Relaxed structures from a DFT study of an extra Cl atom in amorphous W2C

They can include metastable forms, forms that only their symmetry keeps from distorting, and reference structures, such as a clean host or a free molecule. Many lattices were held, and may come from another functional. Learned potentials proposed many of the starting structures, and made any amorphous part.

A cell of the glass with one added Cl atom (36 C, 1 Cl and 72 W atoms), relaxed in r2SCAN:
109
Lattice="11.0509 -0.2084 0.0398 -0.2085 11.1746 -0.0009 0.0384 0.0001 11.1869" pbc="T T T"
W 0.335 5.365 0.083
C 7.928 10.697 0.078
C 9.744 3.851 0.311
W 4.862 9.153 0.345
W 6.331 5.364 0.51
C 5.935 7.392 0.583
W 6.271 0.662 0.717
C 1.365 1.298 0.664
W 7.618 8.636 0.678
W 4.627 3.025 1.032
W 3.198 0.271 1.088
W 10.678 2.185 1.095
W 7.961 2.899 1.181
W 3.037 5.539 1.229
C 3.371 7.659 1.294
W 1.178 7.881 1.495
W 0.237 10.847 1.571
W 8.819 5.456 1.683
C 10.625 6.443 1.804
W 8.808 -0.005 1.878
C 4.785 10.591 1.884
C 4.938 4.89 2.042
C 1.81 9.921 2.181
C 6.207 2.344 2.299
W 2.184 2.402 2.32
W 9.489 8.306 2.346
W 5.14 6.953 2.517
W 0.915 4.955 2.652
W 3.524 9.17 2.811
C 0.125 3.017 2.971
W 6.396 9.867 2.977
W 4.801 1.043 3.164
W 6.682 4.526 3.203
C 9.976 10.152 3.154
W 7.518 1.585 3.63
W 3.786 4.319 3.677
C 8.492 5.479 3.741
W 10.605 0.927 3.875
W 7.422 7.34 3.911
W 0.576 9.343 3.95
W 2.216 0.363 3.998
W 9.36 3.541 3.985
W 2.449 6.777 4.049
W 10.479 6.368 4.069
W 1.274 3.086 4.765
W 8.727 9.9 4.786
C 0.994 5.237 4.866
W 4.754 8.385 4.915
C 6.77 9.066 4.926
C 5.938 1.575 4.994
C 0.856 7.706 5.139
W 3.909 2.195 5.389
C 9.652 0.41 5.631
W 5.415 5.984 5.646
W 6.514 3.414 5.74
C 4.531 4.129 5.749
W 5.761 10.821 5.691
C 1.987 1.244 5.816
W 8.283 5.634 5.822
C 8.842 3.6 5.937
C 3.434 6.931 5.883
W 2.637 4.939 6.154
C 4.005 9.81 6.232
W 10.152 7.882 6.252
W 2.28 8.705 6.423
W 0.276 10.91 6.353
W 10.248 2.138 6.486
W 10.776 4.793 6.656
W 7.309 8.396 6.839
W 3.421 0.354 7.149
W 8.632 -0.088 7.365
W 1.619 2.519 7.462
C 5.6 7.42 7.518
C 0.419 9.146 7.489
C 6.465 10.208 7.595
W 6.155 1.148 7.864
C 6.306 3.206 7.867
W 4.244 3.451 7.936
W 8.334 3.474 7.912
W 6.367 5.38 8.043
W 3.723 6.68 8.013
W 8.981 6.541 8.319
W 4.547 9.287 8.335
C 9.382 1.716 8.358
W 0.671 7.319 8.587
W 1.718 4.962 8.712
W 9.685 9.272 8.67
C 10.593 5.231 8.768
W 1.851 10.029 8.776
W 0.057 0.909 8.898
C 2.237 1.025 8.906
W 10.613 3.194 9.432
W 6.899 10.077 9.649
W 6.252 7.357 9.667
C 8.185 8.225 9.706
W 4.212 0.663 9.83
C 6.329 0.946 9.873
W 6.373 3.085 9.996
C 4.251 2.84 10.099
W 4.238 5.005 10.053
W 8.506 1.335 10.19
W 8.533 4.843 10.216
C 3.334 9.772 10.244
W 2.899 7.706 10.301
W 2.17 2.556 10.438
Cl 0.026 10.325 10.461
C 0.836 7.591 10.644
C 2.255 4.735 10.679
W 9.825 7.339 10.918

A cell of the glass after its guest was taken out (36 C and 72 W atoms), relaxed in r2SCAN:
108
Lattice="11.0509 -0.2084 0.0398 -0.2085 11.1746 -0.0009 0.0384 0.0001 11.1869" pbc="T T T"
W 0.306 5.356 0.077
C 7.854 10.685 0.103
C 1.217 1.126 0.348
C 9.782 3.806 0.377
W 4.904 9.118 0.42
W 0.163 10.35 0.476
W 6.371 5.398 0.554
C 5.991 7.401 0.625
W 7.691 8.652 0.58
W 6.263 0.641 0.756
W 3.066 0.237 1.014
W 10.583 1.956 1.03
W 4.642 3.036 1.041
W 7.95 2.917 1.178
W 2.956 5.594 1.256
C 3.378 7.686 1.284
W 1.199 7.888 1.432
W 8.881 5.41 1.738
W 8.941 -0.013 1.817
C 10.628 6.498 1.768
C 1.596 9.981 1.941
C 4.71 10.613 1.892
C 4.896 4.899 2.033
W 2.075 2.372 2.158
C 6.191 2.327 2.304
W 9.455 8.327 2.381
W 5.065 6.953 2.562
W 0.849 4.963 2.685
W 3.394 9.232 2.789
C 0.08 2.991 2.939
W 6.306 9.807 2.98
C 9.973 10.144 3.143
W 4.72 1.063 3.162
W 6.662 4.493 3.176
W 7.507 1.507 3.596
W 3.712 4.234 3.638
C 8.471 5.458 3.771
W 0.616 9.408 3.83
W 2.192 0.434 3.942
W 10.639 0.884 3.858
W 7.406 7.322 3.926
W 9.34 3.505 3.985
W 10.475 6.424 4.11
W 2.409 6.78 4.074
W 1.297 3.073 4.758
W 8.657 9.959 4.758
C 0.961 5.227 4.91
W 4.694 8.397 4.901
C 6.736 9.033 4.948
C 5.938 1.565 4.965
C 0.837 7.809 5.114
W 3.959 2.145 5.491
C 9.755 0.356 5.682
C 4.568 4.106 5.677
W 5.396 5.974 5.661
W 5.742 10.821 5.667
C 2.018 1.232 5.83
W 6.558 3.378 5.759
W 8.301 5.625 5.849
C 3.396 6.921 5.88
C 8.884 3.607 5.969
W 2.653 4.904 6.143
C 3.972 9.804 6.23
W 10.196 7.885 6.33
W 2.232 8.694 6.449
W 0.355 10.91 6.421
W 10.265 2.12 6.522
W 10.79 4.816 6.731
W 7.311 8.365 6.853
W 3.386 0.288 7.232
W 8.746 -0.086 7.458
W 1.624 2.501 7.489
C 5.579 7.397 7.493
C 6.538 10.243 7.546
C 0.422 9.199 7.564
W 6.151 1.132 7.878
C 6.305 3.196 7.879
W 8.358 3.359 7.938
W 4.259 3.517 7.948
W 3.701 6.678 8.005
W 6.412 5.369 8.051
W 4.603 9.323 8.293
W 8.974 6.554 8.361
C 9.551 1.651 8.458
W 0.643 7.362 8.62
W 1.731 5.002 8.73
C 2.286 1.015 8.925
C 10.621 5.299 8.931
W 9.792 9.358 8.867
W 1.677 10.017 9.067
W 0.216 0.884 9.399
W 10.612 3.217 9.441
W 6.903 10.083 9.616
W 6.223 7.343 9.66
C 8.211 8.191 9.693
W 4.237 0.66 9.838
C 6.335 0.935 9.899
W 6.399 3.078 10.016
C 4.29 2.871 10.093
W 4.259 5.026 10.101
W 8.496 1.266 10.204
W 8.561 4.831 10.233
C 3.479 9.764 10.197
W 2.947 7.736 10.301
W 2.245 2.608 10.432
C 0.874 8.49 10.549
C 2.258 4.794 10.702
W 9.959 7.403 10.94

A cell of the glass after its guest was taken out (36 C and 72 W atoms), relaxed in r2SCAN:
108
Lattice="11.0509 -0.2084 0.0398 -0.2085 11.1746 -0.0009 0.0384 0.0001 11.1869" pbc="T T T"
W 0.281 5.323 0.089
C 4.969 7.086 0.144
W 5.057 9.283 0.238
C 1.17 1.145 0.345
C 9.717 3.818 0.346
W 0.181 10.288 0.36
W 6.292 5.354 0.575
W 6.312 0.754 0.823
W 7.424 7.898 0.759
W 3.028 0.219 0.994
W 10.594 2.059 1.068
W 4.618 3.08 1.098
W 7.904 2.963 1.209
W 2.851 5.486 1.385
W 1.18 7.911 1.42
W 8.912 -0.12 1.48
W 8.811 5.518 1.743
C 10.629 6.49 1.787
C 4.769 10.626 1.824
C 1.6 9.989 1.994
C 4.843 4.943 2.123
W 2.068 2.345 2.181
C 3.042 7.359 2.164
C 6.175 2.347 2.347
W 5.107 7.045 2.342
W 9.401 8.353 2.3
W 0.713 4.921 2.7
W 3.479 9.279 2.77
W 6.418 9.756 2.811
C 0.057 2.959 2.969
C 9.874 10.203 3.013
W 4.685 1.056 3.15
W 6.611 4.458 3.183
W 7.521 1.462 3.6
W 3.696 4.112 3.698
W 10.523 0.858 3.805
C 8.442 5.455 3.769
W 0.515 9.431 3.785
W 2.178 0.407 3.924
W 7.34 7.297 3.893
W 9.288 3.481 3.982
W 10.434 6.467 4.14
W 2.307 6.858 4.098
W 8.637 9.963 4.704
W 1.26 3.051 4.775
C 6.718 9.103 4.846
C 5.92 1.525 4.921
C 0.945 5.232 4.912
W 4.721 8.477 4.874
C 0.802 7.881 5.138
W 3.951 2.12 5.472
W 5.384 5.991 5.627
C 9.771 0.341 5.663
C 2.048 1.207 5.836
W 6.511 3.344 5.76
C 4.555 4.087 5.772
W 8.273 5.603 5.836
C 3.428 6.955 5.822
W 5.848 10.851 5.793
C 8.87 3.602 5.968
W 2.649 4.917 6.139
C 4.059 9.848 6.265
W 10.138 7.982 6.356
W 0.391 10.928 6.396
W 10.234 2.114 6.532
W 2.296 8.736 6.455
W 10.784 4.841 6.75
W 7.276 8.233 6.714
W 3.445 0.324 7.263
C 5.57 7.384 7.447
W 8.576 10.97 7.415
W 1.601 2.5 7.487
C 0.48 9.247 7.556
C 6.709 10.103 7.778
C 6.292 3.157 7.892
W 6.325 1.085 8.012
W 4.229 3.482 7.973
W 8.352 3.488 7.962
W 6.339 5.36 8.036
W 3.647 6.789 7.977
W 8.968 6.59 8.336
W 4.797 9.393 8.318
C 9.468 1.643 8.385
W 0.685 7.411 8.6
W 1.737 5.025 8.73
C 2.253 1.034 8.934
C 10.639 5.381 8.94
W 9.866 9.337 9
W 1.743 10.05 9.099
W 0.134 0.929 9.423
W 10.611 3.263 9.378
W 6.248 7.383 9.59
W 4.247 0.733 9.834
C 8.24 8.14 9.907
W 7.277 10.152 9.92
C 6.401 0.95 10.011
W 6.342 3.14 10.022
C 4.26 2.916 10.146
W 4.241 5.113 10.125
W 8.535 1.45 10.201
C 3.52 9.794 10.226
W 8.528 4.902 10.257
W 3.07 7.709 10.322
W 2.221 2.648 10.429
C 0.978 8.422 10.524
C 9.355 10.745 10.592
C 2.258 4.855 10.716
W 10 7.369 10.958

A cell of the glass after its guest was taken out (36 C and 72 W atoms), relaxed in r2SCAN:
108
Lattice="11.0509 -0.2084 0.0398 -0.2085 11.1746 -0.0009 0.0384 0.0001 11.1869" pbc="T T T"
W 0.26 5.325 0.118
C 4.973 7.093 0.16
C 1.153 1.139 0.342
C 9.69 3.814 0.344
W 5.041 9.288 0.256
W 0.165 10.302 0.375
W 6.282 5.358 0.552
W 6.292 0.781 0.751
W 7.394 7.916 0.793
W 2.994 0.177 0.948
W 10.58 2.071 1.044
W 4.603 3.135 1.054
W 7.838 2.999 1.185
W 2.829 5.524 1.393
W 1.158 7.91 1.445
W 8.895 -0.076 1.519
W 8.785 5.54 1.789
C 10.597 6.511 1.825
C 4.73 10.662 1.779
C 1.583 10 2.022
C 4.855 4.958 2.101
W 2.044 2.317 2.175
C 3.041 7.396 2.175
C 6.181 2.322 2.323
W 9.375 8.392 2.334
W 5.11 7.054 2.377
W 0.673 4.924 2.701
W 3.47 9.309 2.819
W 6.343 9.769 2.812
W 4.651 1.099 3.038
C 0.042 2.958 2.959
C 9.825 10.222 3.095
W 6.576 4.45 3.273
W 7.583 1.425 3.577
W 3.588 4.161 3.651
C 8.392 5.482 3.799
W 0.514 9.487 3.8
W 10.522 0.884 3.853
W 7.333 7.349 3.903
W 2.246 0.443 3.983
W 9.284 3.475 3.97
W 2.296 6.86 4.094
W 10.412 6.489 4.171
W 8.435 10.155 4.719
W 1.22 3.077 4.769
C 5.287 3.815 4.792
C 0.915 5.267 4.919
C 6.626 9.15 4.892
W 4.709 8.402 4.997
C 0.778 7.914 5.13
W 5.465 -0.035 5.16
W 3.911 2.369 5.591
W 5.288 5.805 5.608
C 9.928 0.301 5.733
C 7.287 0.753 5.713
W 6.846 2.882 5.686
C 2.068 1.298 5.846
W 8.261 5.625 5.863
C 3.371 6.9 5.857
C 8.936 3.678 5.986
W 2.585 4.92 6.171
C 4.002 9.837 6.288
W 10.172 7.955 6.438
W 2.245 8.696 6.468
W 0.461 10.954 6.461
W 10.21 2.146 6.55
W 7.211 8.248 6.717
W 10.789 4.914 6.795
W 3.469 0.35 7.235
W 8.561 10.949 7.411
W 1.587 2.509 7.513
C 5.544 7.413 7.489
C 0.488 9.266 7.608
W 6.218 1 7.673
C 6.299 3.145 7.785
C 6.725 10.068 7.897
W 4.203 3.584 7.992
W 8.347 3.616 8.003
W 6.294 5.334 7.981
W 3.625 6.776 7.981
W 4.77 9.387 8.326
C 9.41 1.655 8.379
W 8.942 6.613 8.353
W 0.687 7.417 8.637
W 1.716 5.027 8.758
C 2.256 1.037 8.932
C 10.61 5.408 9.012
W 9.852 9.327 9.047
W 1.719 10.062 9.163
W 0.107 0.926 9.394
W 10.594 3.26 9.384
W 6.247 7.363 9.585
W 4.286 0.726 9.786
C 6.433 0.941 9.837
W 6.306 3.064 9.949
C 8.23 8.129 9.938
W 7.271 10.132 9.967
C 4.245 2.909 10.103
W 4.229 5.139 10.139
W 8.525 1.446 10.217
C 3.528 9.784 10.217
W 8.507 4.926 10.284
W 3.064 7.707 10.342
W 2.216 2.638 10.44
C 0.981 8.419 10.553
C 9.358 10.768 10.608
C 2.242 4.834 10.741
W 9.983 7.368 10.991

A cell of the glass after its guest was taken out (36 C and 72 W atoms), relaxed in r2SCAN:
108
Lattice="11.0509 -0.2084 0.0398 -0.2085 11.1746 -0.0009 0.0384 0.0001 11.1869" pbc="T T T"
W 0.272 5.315 0.105
C 1.16 1.121 0.34
W 5.002 9.214 0.305
C 9.715 3.805 0.405
C 5.584 7.207 0.366
W 0.145 10.301 0.396
W 6.295 5.309 0.595
W 6.258 0.744 0.842
W 7.51 8.023 0.813
W 3.029 0.236 1.014
W 10.582 2.015 1.056
W 4.613 3.028 1.128
W 2.891 5.648 1.246
W 7.887 2.957 1.264
C 3.312 7.714 1.27
W 1.167 7.902 1.428
W 8.882 -0.155 1.505
W 8.746 5.545 1.765
C 10.607 6.469 1.816
C 4.735 10.586 1.843
C 1.598 9.99 1.967
C 4.826 4.949 2.067
W 2.022 2.304 2.206
C 6.129 2.345 2.406
W 5.09 7.029 2.396
W 9.456 8.341 2.402
W 0.746 4.949 2.684
W 3.418 9.224 2.759
W 6.393 9.768 2.862
C 0.008 2.998 2.97
C 9.919 10.221 3.016
W 4.712 0.949 3.2
W 6.519 4.452 3.322
W 3.495 4.315 3.525
W 7.511 1.44 3.6
W 10.523 0.885 3.818
C 8.4 5.444 3.799
W 0.571 9.444 3.79
W 7.352 7.309 3.92
W 2.194 0.423 3.973
W 9.261 3.502 4.02
W 2.36 6.813 4.074
W 10.459 6.407 4.151
W 8.625 9.972 4.697
W 1.252 3.076 4.77
C 5.893 1.506 4.931
W 4.693 8.45 4.888
C 6.704 9.095 4.881
C 1.017 5.235 4.96
C 4.859 4.132 5.099
C 0.82 7.857 5.108
W 3.957 2.241 5.48
C 9.753 0.34 5.676
W 5.399 6.03 5.68
C 2.028 1.267 5.834
W 6.62 3.248 5.789
W 5.825 10.831 5.807
W 8.285 5.608 5.875
C 3.407 6.942 5.855
C 8.877 3.632 6.026
W 2.74 4.858 6.146
C 4.039 9.837 6.274
W 10.177 7.933 6.351
W 2.262 8.735 6.446
W 0.361 10.918 6.398
W 10.2 2.115 6.539
W 10.796 4.842 6.738
W 7.313 8.299 6.756
W 3.405 0.346 7.206
W 8.545 10.981 7.432
W 1.562 2.506 7.476
C 5.597 7.405 7.493
C 0.45 9.233 7.552
C 6.667 10.114 7.806
C 6.26 3.161 7.903
W 6.287 1.081 8.027
W 8.329 3.457 8.023
W 3.703 6.718 7.981
W 4.206 3.258 8.075
W 6.306 5.332 8.061
W 4.744 9.384 8.335
C 9.459 1.638 8.412
W 8.96 6.586 8.371
W 0.662 7.385 8.578
W 1.75 5.008 8.704
C 2.248 1.036 8.928
C 10.631 5.339 8.918
W 9.848 9.324 9.002
W 1.715 10.06 9.047
W 0.117 0.903 9.424
W 10.612 3.245 9.405
W 6.259 7.402 9.579
W 4.21 0.692 9.826
C 8.247 8.159 9.93
C 6.375 0.919 10.027
W 7.251 10.15 9.951
W 6.335 3.115 10.066
W 4.216 5.082 10.065
W 8.515 1.452 10.242
C 4.247 2.875 10.175
C 3.495 9.82 10.207
W 8.547 4.867 10.268
W 2.975 7.791 10.314
W 2.199 2.627 10.446
C 0.909 8.452 10.515
C 9.333 10.741 10.589
C 2.238 4.829 10.695
W 9.999 7.362 10.989

A cell of the glass with one added Cl atom (36 C, 1 Cl and 72 W atoms), relaxed in r2SCAN:
109
Lattice="11.3726 0.0574 -0.1 0.0563 11.128 -0.2936 -0.1021 -0.2895 10.8231" pbc="T T T"
C 6.985 8.085 -0.171
W 9.115 8.588 -0.106
W 1.018 3.007 -0.004
C 0.384 4.867 0.021
W 5.597 1.857 0.118
W 11.218 6.839 0.117
C 1.622 10.947 0.061
W 8.058 3.209 0.192
W 2.688 5.577 0.174
W 6.29 10.005 0.373
W 5.47 4.728 0.549
W 3.333 9.723 0.583
C 9.096 6.609 0.884
C 3.408 7.525 0.935
W 0.267 9.68 0.917
W 10.054 1.633 1.017
W 3.359 3.124 1.23
W 9.997 4.58 1.186
C 6.55 3.231 1.601
W 9.05 10.261 1.893
W 7.366 7.8 1.954
C 4.788 10.056 1.96
W 1.617 0.866 2.107
C 1.415 2.904 2.113
W 1.662 7.756 2.059
W 7.211 1.29 2.224
W 1.018 4.928 2.242
W 7.583 5.194 2.249
C 5.68 6.388 2.164
W 10.202 7.592 2.507
W 4.264 0.896 2.6
C 9.277 1.345 2.835
W 3.727 5.575 2.753
W 4.498 8.152 2.757
W 6.481 10.198 3.121
W 11.183 2.612 3.407
W 5.402 3.348 3.362
C 2.387 10.759 3.484
W 0.245 10.074 3.581
C 8.418 6.682 3.681
C 0.621 7.943 3.804
W 8.577 3.124 3.879
W 2.651 3.322 3.873
W 10.074 5.31 3.888
C 6.948 4.471 4.014
C 0.634 4.349 4.397
W 6.066 6.365 4.404
W 8.358 8.693 4.369
C 4.132 1.774 4.479
C 3.793 7.019 4.509
W 8.971 0.297 4.591
W 1.657 6.202 4.643
W 2.461 8.84 4.668
C 11.095 0.97 4.75
W 4.231 10.716 4.819
W 6.278 1.322 4.998
C 9.994 9.809 5.038
W 1.792 1.102 5.132
W 10.859 7.982 5.416
C 8.237 2.014 5.556
C 6.695 7.959 5.568
C 9.066 4.57 5.773
W 4.017 5.127 5.772
W 6.896 3.884 5.959
W 8.424 6.574 6.024
W 10.327 2.433 6.111
W 6.651 10.003 6.066
W 1.572 3.714 6.262
W 4.619 8.055 6.282
W 11.038 5.467 6.405
W 0.194 10.73 6.359
W 4.028 2.469 6.469
C 2.03 5.743 6.812
C 4.738 10.104 6.889
C 5.988 2.218 7.038
W 9.16 9.88 7.014
W 2.783 10.864 7.063
W 1.691 7.901 7.176
C 11.148 9.021 7.337
C 9.981 0.805 7.442
W 7.855 1.357 7.459
W 6.218 5.898 7.599
C 4.542 4.414 7.747
C 11.033 3.676 7.77
W 8.942 4.487 7.933
C 7.361 10.556 8.067
W 1.314 2.008 8.191
C 8.22 6.511 8.217
C 3.369 1.519 8.286
W 3.51 6.221 8.264
W 10.176 7.389 8.252
C 5.252 7.578 8.323
W 5.349 0.63 8.427
W 7.306 8.422 8.619
W 6.279 3.501 8.811
W 1.034 5.044 8.827
W 4.016 9.175 8.814
W 10.105 2.182 9.03
C 8.18 2.796 8.966
W 1.018 9.843 8.975
W 3.514 3.383 9.275
Cl 10.299 0.007 9.928
C 11.061 8.431 9.907
W 1.853 7.609 9.972
C 4.698 10.768 10.055
W 2.86 0.681 10.227
W 7.538 5.814 10.218
W 7.896 -0.02 10.353
W 4.887 7.112 10.469

A cell of the glass after its guest was taken out (36 C and 72 W atoms), relaxed in r2SCAN:
108
Lattice="11.3726 0.0574 -0.1 0.0563 11.128 -0.2936 -0.1021 -0.2895 10.8231" pbc="T T T"
C 6.969 8.105 -0.175
W 9.106 8.601 -0.13
W 0.973 2.97 -0.022
C 0.394 4.869 0.027
C 1.473 11.12 0.007
W 5.624 1.86 0.095
W 11.218 6.859 0.103
W 8.055 3.203 0.214
W 2.68 5.604 0.15
W 6.318 10.056 0.354
W 5.455 4.732 0.542
W 3.295 9.772 0.575
C 9.077 6.617 0.884
C 3.383 7.561 0.904
W 0.175 9.784 0.862
W 10.068 1.567 0.96
W 3.359 3.127 1.201
W 9.982 4.608 1.189
C 6.54 3.234 1.614
W 7.358 7.813 1.944
C 4.796 10.054 1.911
W 9.061 10.264 1.877
W 1.647 7.748 2.026
W 1.646 0.852 2.127
C 1.393 2.88 2.11
W 7.239 1.29 2.239
W 1.023 4.912 2.22
C 5.66 6.404 2.158
W 7.562 5.191 2.257
W 10.188 7.607 2.485
W 4.298 0.911 2.557
W 4.479 8.165 2.747
C 9.304 1.366 2.824
W 3.714 5.579 2.751
W 6.464 10.193 3.115
W 5.405 3.356 3.38
W 11.186 2.61 3.479
C 2.386 10.744 3.49
W 0.247 10.063 3.555
C 8.41 6.693 3.67
W 2.658 3.299 3.848
C 0.619 7.947 3.784
W 8.598 3.122 3.915
W 10.059 5.328 3.876
C 6.958 4.473 4.029
C 0.611 4.369 4.384
W 6.057 6.375 4.401
W 8.342 8.697 4.361
C 4.143 1.753 4.46
C 3.792 7.025 4.503
W 8.979 0.283 4.587
W 1.664 6.207 4.629
W 2.456 8.845 4.657
C 11.092 0.931 4.783
W 4.254 10.716 4.804
W 6.305 1.326 5.014
C 9.988 9.792 5.046
W 1.788 1.076 5.141
W 10.853 7.971 5.41
C 8.293 1.998 5.59
C 6.684 7.965 5.571
C 9.049 4.6 5.783
W 4.016 5.128 5.776
W 6.926 3.881 5.974
W 8.416 6.583 6.047
W 6.666 10.005 6.081
W 10.38 2.329 6.22
W 1.563 3.688 6.219
W 4.61 8.071 6.287
W 4.049 2.462 6.447
W 11.032 5.431 6.388
W 0.198 10.696 6.37
C 2.026 5.736 6.798
C 4.75 10.11 6.88
W 2.786 10.861 7.049
C 6.018 2.229 7.05
W 9.182 9.862 7.064
W 1.689 7.894 7.173
C 11.16 8.979 7.327
W 7.89 1.343 7.487
W 6.212 5.909 7.608
C 10.054 0.686 7.663
C 4.546 4.417 7.744
C 11.031 3.64 7.82
W 8.986 4.449 7.955
C 7.368 10.556 8.085
W 1.306 1.975 8.183
C 8.236 6.481 8.222
C 3.371 1.525 8.267
W 3.5 6.221 8.276
W 10.185 7.354 8.257
C 5.239 7.591 8.325
W 5.35 0.644 8.402
W 7.32 8.417 8.623
W 6.295 3.512 8.828
W 1.011 5.031 8.818
W 3.989 9.188 8.818
C 8.199 2.781 8.99
W 0.944 9.927 8.953
W 10.082 2.059 9.174
W 3.521 3.378 9.264
C 11.028 8.489 9.874
W 1.812 7.672 9.959
C 4.721 10.785 10.028
W 2.87 0.694 10.213
W 7.543 5.811 10.214
W 8.04 -0.018 10.314
W 4.876 7.128 10.468

A cell of the glass after its guest was taken out (36 C and 72 W atoms), relaxed in r2SCAN:
108
Lattice="11.3726 0.0574 -0.1 0.0563 11.128 -0.2936 -0.1021 -0.2895 10.8231" pbc="T T T"
C 6.98 8.06 -0.209
W 9.041 8.644 -0.148
C 9.8 10.7 -0.131
C 1.559 11.062 -0.055
W 0.953 2.985 -0.01
C 0.473 4.914 0.002
W 11.144 6.871 -0.049
W 2.687 5.569 0.107
W 5.572 1.905 0.152
W 8.041 3.19 0.163
W 6.203 9.949 0.381
W 5.453 4.734 0.525
W 3.284 9.752 0.489
W 0.211 9.69 0.651
C 9.067 6.588 0.862
C 3.409 7.519 0.869
W 10.083 1.489 0.972
W 9.992 4.553 1.07
W 3.324 3.149 1.219
C 6.557 3.256 1.616
W 7.348 7.765 1.917
W 8.981 10.283 1.902
W 1.639 7.733 1.967
C 4.714 10.054 1.964
W 1.585 0.822 2.085
C 1.394 2.882 2.103
W 0.983 4.916 2.209
W 7.587 5.147 2.212
C 5.669 6.364 2.158
W 7.194 1.293 2.252
W 10.186 7.563 2.408
W 4.261 0.911 2.516
W 3.709 5.57 2.735
W 4.466 8.137 2.711
C 9.25 1.362 2.826
W 6.45 10.166 3.123
W 11.138 2.551 3.362
W 5.399 3.355 3.37
W 0.157 10.016 3.443
C 2.306 10.756 3.449
C 8.416 6.624 3.672
C 0.606 7.932 3.722
W 10.096 5.283 3.823
W 8.568 3.119 3.881
W 2.616 3.243 3.874
C 6.941 4.483 4.017
W 8.326 8.665 4.28
C 4.152 1.739 4.418
C 0.632 4.277 4.418
W 6.163 6.427 4.372
C 3.764 7.025 4.472
W 8.974 0.267 4.638
W 1.659 6.193 4.581
W 2.44 8.842 4.596
W 4.268 10.699 4.732
C 11.03 0.907 4.759
W 6.296 1.293 4.958
C 9.913 9.732 5.064
W 1.675 0.994 5.192
W 10.87 7.99 5.351
C 8.256 2.018 5.587
C 9.119 4.487 5.743
W 4.037 5.112 5.688
C 6.825 7.984 5.652
W 6.886 3.835 5.942
W 8.511 6.501 5.982
W 10.311 2.455 6.094
W 6.753 10.026 6.103
W 4.628 8.075 6.185
W 1.637 3.659 6.306
W 11.086 5.389 6.307
W 11.279 10.766 6.268
W 4.042 2.405 6.43
C 2.069 5.73 6.723
C 4.843 10.144 6.815
W 2.833 10.751 6.961
C 6.029 2.139 7.059
W 1.62 7.845 7.126
C 11.108 8.956 7.416
W 7.916 1.328 7.453
W 6.252 5.883 7.56
C 4.569 4.405 7.66
C 11.063 3.56 7.758
W 9.027 4.449 7.934
C 7.548 10.511 8.028
C 8.235 6.509 8.146
C 3.354 1.472 8.248
W 1.246 1.8 8.197
W 3.53 6.222 8.178
C 5.263 7.563 8.239
W 10.191 7.329 8.278
C 11.141 0.439 8.548
W 5.292 0.65 8.464
W 7.285 8.417 8.59
W 9.726 10.15 8.559
W 6.3 3.497 8.789
W 1.012 5.043 8.762
W 4.124 9.198 8.777
W 1.167 9.938 8.847
C 8.196 2.784 8.944
W 10.111 2.135 9.199
W 3.546 3.4 9.209
W 1.901 7.58 9.902
C 4.678 10.761 10.083
W 7.596 5.794 10.164
W 2.907 0.772 10.256
W 7.722 0.045 10.353
W 4.895 7.104 10.386

A cell of the glass after its guest was taken out (36 C and 72 W atoms), relaxed in r2SCAN:
108
Lattice="11.3726 0.0574 -0.1 0.0563 11.128 -0.2936 -0.1021 -0.2895 10.8231" pbc="T T T"
C 7.008 8.14 -0.221
W 9.146 8.783 -0.216
W 0.907 2.968 -0.048
C 0.409 4.888 -0.004
W 11.188 6.867 0.046
C 1.497 11.087 -0.027
W 5.585 1.881 0.11
W 2.659 5.607 0.115
W 8.016 3.239 0.198
W 6.277 10.04 0.357
W 3.318 9.784 0.51
W 5.43 4.747 0.56
C 3.391 7.56 0.85
W 0.247 9.738 0.841
C 9.099 6.66 0.869
W 10.004 1.69 1.004
W 9.997 4.598 1.147
W 3.319 3.146 1.181
C 6.524 3.25 1.613
W 7.415 7.829 1.858
C 4.784 10.043 1.912
W 9.073 10.295 1.935
W 1.659 7.767 2.012
W 1.654 0.862 2.096
C 1.351 2.876 2.082
C 5.673 6.424 2.111
W 7.206 1.27 2.214
W 1.012 4.918 2.205
W 7.571 5.189 2.222
W 10.198 7.598 2.463
W 4.266 0.897 2.563
W 3.7 5.581 2.729
W 4.462 8.149 2.732
C 9.263 1.298 2.866
W 6.46 10.19 3.126
W 5.389 3.365 3.353
W 0.3 10.126 3.424
W 11.158 2.521 3.458
C 2.453 10.797 3.505
C 8.403 6.629 3.679
W 8.563 3.085 3.848
W 10.088 5.274 3.818
C 0.595 7.998 3.775
W 2.613 3.288 3.864
C 6.937 4.482 4.007
W 6.182 6.456 4.332
W 8.328 8.665 4.284
C 4.166 1.782 4.431
C 0.621 4.281 4.423
C 3.741 7.043 4.494
W 1.602 6.227 4.595
W 9.018 0.253 4.743
W 2.43 8.858 4.659
W 4.261 10.735 4.799
C 11.028 0.881 4.865
W 6.287 1.3 4.978
W 1.707 1.054 5.165
W 10.751 8.051 5.361
C 8.25 2.009 5.567
W 4.01 5.163 5.693
C 6.825 7.954 5.663
C 9.148 4.452 5.751
C 9.346 9.798 5.798
W 6.886 3.84 5.928
W 8.501 6.457 5.972
W 10.284 2.544 6.143
W 4.671 8.079 6.214
W 6.794 10.012 6.174
W 0.111 10.54 6.214
W 1.646 3.703 6.331
W 11.087 5.419 6.317
W 4.024 2.428 6.426
C 2.056 5.783 6.73
C 4.831 10.117 6.853
W 2.819 10.788 7.007
C 5.984 2.227 7.077
W 1.66 7.888 7.134
C 11.154 8.843 7.314
W 7.834 1.438 7.463
W 6.201 5.915 7.476
C 4.529 4.43 7.667
C 11.001 3.573 7.854
W 8.981 4.433 7.933
W 9.47 10.193 7.922
C 8.2 6.495 8.121
C 7.335 10.636 8.115
C 3.3 1.508 8.24
W 1.169 1.805 8.168
W 3.503 6.228 8.228
C 10.994 0.389 8.28
W 10.138 7.295 8.264
C 5.242 7.551 8.3
W 5.297 0.678 8.448
W 7.259 8.41 8.599
W 6.254 3.59 8.811
W 0.993 5.018 8.778
W 4.072 9.193 8.778
W 0.938 9.948 8.887
C 8.146 2.825 8.981
W 9.984 1.935 9.184
W 3.493 3.393 9.194
C 11.078 8.485 9.834
W 1.858 7.643 9.93
C 4.669 10.786 10.042
W 2.845 0.74 10.225
W 7.689 5.89 10.152
W 7.976 0.068 10.348
W 4.92 7.086 10.435
